Simulation summary

At the HSE06 + SOC level, ZrCuBiS₄ (space group Imma) shows an intrinsic carrier density at 600 K of 8.7e+15 cm^-3 and an intrinsic carrier density at 900 K of 3.4e+17 cm^-3. According to r2SCAN + SOC, NbSiAs (space group P4/nmm) (remark: The undoped crystal's own electrons and holes change the coefficient by 10 μV/K or more up to 10²¹ per cm³ at 300 K, up to 10²¹ at 600 K and up to 10²¹ at 900 K, and the second set's often at heavier doping and lower temperature too. Those values, of which some even have their sign reversed, hang on the overlap, and on giving electrons and holes the same relaxation time. r2SCAN can close a real gap. HSE06 gives these bands no gap) has an intrinsic carrier density at room temperature of 4.1e+20 cm^-3, an intrinsic carrier density at 600 K of 5.7e+20 cm^-3 and an intrinsic carrier density at 900 K of 7.7e+20 cm^-3. At the HSE06 + SOC level, BiAg₂LaS₄ (space group P2/m) shows an intrinsic carrier density at 600 K of 1.8e+15 cm^-3 and an intrinsic carrier density at 900 K of 1.3e+17 cm^-3. At the r2SCAN + SOC level, TlBa2SbO6 (space group Fm-3m) (remark: The undoped crystal's own electrons and holes change the coefficient by 10 μV/K or more up to 10¹⁹ per cm³ at 300 K, up to 10²⁰ at 600 K and up to 10²¹ at 900 K, and the second set's often at heavier doping and lower temperature too. Those values, of which some even have their sign reversed, hang on the gap, and on giving electrons and holes the same relaxation time. r2SCAN usually makes a gap too narrow. HSE06 gives these bands a gap of 1.10 eV) shows an intrinsic carrier density at room temperature of 2.5e+17 cm^-3, an intrinsic carrier density at 600 K of 5.6e+18 cm^-3 and an intrinsic carrier density at 900 K of 1.9e+19 cm^-3. According to r2SCAN + SOC, Ag₃SbSe₄ (space group I4̄2m) (remark: The undoped crystal's own electrons and holes change the coefficient by 10 μV/K or more up to 10¹⁹ per cm³ at 300 K, up to 10²⁰ at 600 K and up to 10²⁰ at 900 K, and the second set's often at heavier doping and lower temperature too. Those values, of which some even have their sign reversed, hang on the gap, and on giving electrons and holes the same relaxation time. r2SCAN can close a real gap. HSE06 gives these bands a gap of 0.45 eV) has an intrinsic carrier density at room temperature of 1.4e+18 cm^-3, an intrinsic carrier density at 600 K of 7.4e+18 cm^-3 and an intrinsic carrier density at 900 K of 2.7e+19 cm^-3. According to r2SCAN + SOC, BiRe2O6 (space group C2/c) (remark: The undoped crystal's own electrons and holes change the coefficient by 10 μV/K or more up to 10²¹ per cm³ at 300 K, up to 10²¹ at 600 K and up to 10²¹ at 900 K, and the second set's often at heavier doping and lower temperature too. Those values, of which some even have their sign reversed, hang on the overlap, and on giving electrons and holes the same relaxation time. r2SCAN can close a real gap. HSE06 gives these bands no gap) has an intrinsic carrier density at room temperature of 1.6e+21 cm^-3, an intrinsic carrier density at 600 K of 1.7e+21 cm^-3 and an intrinsic carrier density at 900 K of 1.8e+21 cm^-3. At the r2SCAN + SOC level, Hf₂ZnSrN₄ (space group Cmcm) (remark: The undoped crystal's own electrons and holes change the coefficient by 10 μV/K or more up to 10¹⁸ per cm³ at 900 K, and the second set's often at heavier doping and lower temperature too. Those values hang on the gap, and on giving electrons and holes the same relaxation time. r2SCAN usually makes a gap too narrow. HSE06 gives these bands a gap of 1.57 eV) shows an intrinsic carrier density at 600 K of 5.3e+15 cm^-3 and an intrinsic carrier density at 900 K of 2.9e+17 cm^-3. According to HSE06 + SOC, rock-salt titanium(IV) carbide has an intrinsic carrier density at room temperature of 1.9e+21 cm^-3, an intrinsic carrier density at 600 K of 1.9e+21 cm^-3 and an intrinsic carrier density at 900 K of 1.9e+21 cm^-3. At the HSE06 + SOC level, BaSr3Bi4O12 (space group P1) shows an intrinsic carrier density at 600 K of 6.2e+15 cm^-3 and an intrinsic carrier density at 900 K of 2.7e+17 cm^-3. According to HSE06 + SOC, RhCuS₂ (space group R3̄m) has an intrinsic carrier density at 900 K of 1e+16 cm^-3. At the HSE06 + SOC level, WCaON₂ (space group P1) shows an intrinsic carrier density at 900 K of 8.1e+15 cm^-3. According to r2SCAN + SOC, ruthenium tribromide (space group Pmmn) (remark: The undoped crystal's own electrons and holes change the coefficient by 10 μV/K or more up to 10²⁰ per cm³ at 300 K, up to 10²¹ at 600 K and up to 10²¹ at 900 K, and the second set's often at heavier doping and lower temperature too. Those values, of which some even have their sign reversed, hang on the gap, and on giving electrons and holes the same relaxation time. r2SCAN usually makes a gap too narrow. HSE06 gives these bands a gap of 1.11 eV; The holes are so heavy that they may hop rather than move in bands, which the calculation assumes) has an intrinsic carrier density at room temperature of 1.9e+19 cm^-3, an intrinsic carrier density at 600 K of 1.9e+20 cm^-3 and an intrinsic carrier density at 900 K of 4.8e+20 cm^-3. At the r2SCAN + SOC level, AuBaAs (space group P6₃/mmc) (remark: The undoped crystal's own electrons and holes change the coefficient by 10 μV/K or more up to 10²⁰ per cm³ at 300 K, up to 10²⁰ at 600 K and up to 10²⁰ at 900 K, and the second set's often at heavier doping and lower temperature too. Those values, of which some even have their sign reversed, hang on the overlap, and on giving electrons and holes the same relaxation time. r2SCAN can close a real gap) shows an intrinsic carrier density at room temperature of 3.3e+19 cm^-3, an intrinsic carrier density at 600 K of 5.3e+19 cm^-3 and an intrinsic carrier density at 900 K of 8.6e+19 cm^-3. At the r2SCAN + SOC level, ErHCl (space group R-3m) (remark: The undoped crystal's own electrons and holes change the coefficient by 10 μV/K or more up to 10²⁰ per cm³ at 300 K, up to 10²⁰ at 600 K and up to 10²¹ at 900 K, and the second set's often at heavier doping and lower temperature too. Those values, of which some even have their sign reversed, hang on the overlap, and on giving electrons and holes the same relaxation time. r2SCAN can close a real gap. In the DFT code and without spin-orbit coupling, HSE06 gives these bands no gap) shows an intrinsic carrier density at room temperature of 5.5e+20 cm^-3, an intrinsic carrier density at 600 K of 5.8e+20 cm^-3 and an intrinsic carrier density at 900 K of 6.2e+20 cm^-3. At the r2SCAN + SOC level, In5S5Br (space group Pmn21) shows an intrinsic carrier density at 900 K of 3e+16 cm^-3. According to r2SCAN + SOC, hafnium(IV) sulfide (space group P2₁/m) has an intrinsic carrier density at 900 K of 1.4e+16 cm^-3. According to HSE06 + SOC, BiMgCa₂Sb (space group Cmc2₁) has an intrinsic carrier density at room temperature of 4.8e+15 cm^-3, an intrinsic carrier density at 600 K of 4.5e+17 cm^-3 and an intrinsic carrier density at 900 K of 2.8e+18 cm^-3. According to r2SCAN + SOC, In₂BaTe₄ (space group Cccm) (remark: The undoped crystal's own electrons and holes change the coefficient by 10 μV/K or more up to 10¹⁸ per cm³ at 900 K, and the second set's often at heavier doping and lower temperature too. Those values hang on the gap, and on giving electrons and holes the same relaxation time. r2SCAN usually makes a gap too narrow. HSE06 gives these bands a gap of 1.40 eV) has an intrinsic carrier density at 600 K of 1.3e+15 cm^-3 and an intrinsic carrier density at 900 K of 8.5e+16 cm^-3. At the r2SCAN + SOC level, BaAu2S2 (space group I41/amd) shows an intrinsic carrier density at 900 K of 2.7e+15 cm^-3. At the r2SCAN + SOC level, C₉H₉Br₂CuN₂ (space group C2/m) (remark: The undoped crystal's own electrons and holes change the coefficient by 10 μV/K or more up to 10¹⁹ per cm³ at 300 K, up to 10²¹ at 600 K and up to 10²¹ at 900 K, and the second set's often at heavier doping and lower temperature too. Those values, of which some even have their sign reversed, hang on the gap, and on giving electrons and holes the same relaxation time. r2SCAN usually makes a gap too narrow. HSE06 gives these bands a gap of 1.19 eV; The holes are so heavy that they may hop rather than move in bands, which the calculation assumes) shows an intrinsic carrier density at room temperature of 2e+18 cm^-3, an intrinsic carrier density at 600 K of 8.3e+19 cm^-3 and an intrinsic carrier density at 900 K of 3.1e+20 cm^-3. According to r2SCAN + SOC, Pd₄TiHf₂As₄ (space group Pm) (remark: The undoped crystal's own electrons and holes change the coefficient by 10 μV/K or more up to 10²⁰ per cm³ at 300 K, up to 10²¹ at 600 K and up to 10²¹ at 900 K, and the second set's often at heavier doping and lower temperature too. Those values hang on the overlap, and on giving electrons and holes the same relaxation time. r2SCAN can close a real gap. HSE06 gives these bands no gap) has an intrinsic carrier density at room temperature of 1.2e+20 cm^-3, an intrinsic carrier density at 600 K of 2.2e+20 cm^-3 and an intrinsic carrier density at 900 K of 3.9e+20 cm^-3. At the HSE06 + SOC level, Ca2As (space group I4/mmm) shows an intrinsic carrier density at room temperature of 5.9e+16 cm^-3, an intrinsic carrier density at 600 K of 6.3e+18 cm^-3 and an intrinsic carrier density at 900 K of 3.5e+19 cm^-3. At the r2SCAN + SOC level, Heusler LiAg2In (space group Fm-3m) (remark: The undoped crystal's own electrons and holes change the coefficient by 10 μV/K or more up to 10²¹ per cm³ at 300 K, up to 10²¹ at 600 K and up to 10²¹ at 900 K, and the second set's often at heavier doping and lower temperature too. Those values hang on the overlap, and on giving electrons and holes the same relaxation time. r2SCAN can close a real gap) shows an intrinsic carrier density at room temperature of 1.1e+22 cm^-3, an intrinsic carrier density at 600 K of 1.1e+22 cm^-3 and an intrinsic carrier density at 900 K of 1.1e+22 cm^-3. According to HSE06 + SOC, CaSr₂Ba₃Te₆ (space group C2/m) has an intrinsic carrier density at 900 K of 2.9e+14 cm^-3. At the r2SCAN + SOC level, Cu₃AsSe₂S₂ (space group C2) (remark: The undoped crystal's own electrons and holes change the coefficient by 10 μV/K or more up to 10²¹ per cm³ at 300 K, up to 10²¹ at 600 K and up to 10²¹ at 900 K, and the second set's often at heavier doping and lower temperature too. Those values hang on the overlap, and on giving electrons and holes the same relaxation time. r2SCAN can close a real gap. HSE06 gives these bands a gap of 0.21 eV) shows an intrinsic carrier density at room temperature of 3e+20 cm^-3, an intrinsic carrier density at 600 K of 3.8e+20 cm^-3 and an intrinsic carrier density at 900 K of 5.2e+20 cm^-3. At the HSE06 + SOC level, In₄SiS₄ (space group Cc) shows an intrinsic carrier density at 600 K of 1.5e+15 cm^-3 and an intrinsic carrier density at 900 K of 1.4e+17 cm^-3. At the r2SCAN + SOC level, ordered In₀.₇₅Ga₀.₂₅N (space group Cm) (remark: The undoped crystal's own electrons and holes change the coefficient by 10 μV/K or more up to 10¹⁹ per cm³ at 600 K and up to 10²⁰ at 900 K, and the second set's often at heavier doping and lower temperature too. Those values, of which some even have their sign reversed, hang on the gap, and on giving electrons and holes the same relaxation time. r2SCAN usually makes a gap too narrow. HSE06 gives these bands a gap of 1.02 eV) shows an intrinsic carrier density at room temperature of 5.9e+15 cm^-3, an intrinsic carrier density at 600 K of 5.3e+17 cm^-3 and an intrinsic carrier density at 900 K of 3.1e+18 cm^-3.